Calculated properties

Compound, Space group, Functional, Result
SrP₃, #12, "derived from HSE06, and from the study of doping limits (r2SCAN, against HSE06's band edges)", separation of the n-type and p-type Fermi-level pinning energies 2.36 eV
CdBeTe₂, #112, r2SCAN+rVV10, calculated band-gap energy 2.1 eV